Simulation summary

[PBEsol] CsLi₂TeBr (I4mm): theoretical density = 3.944 g/cm^3, average nearest-neighbour interatomic distance = 2.912 Å, unit cell dimension a = 4.553 Å, c-axis length = 14.39 Å, average distance from the Br site to its 4 nearest neighbors = 2.696 Å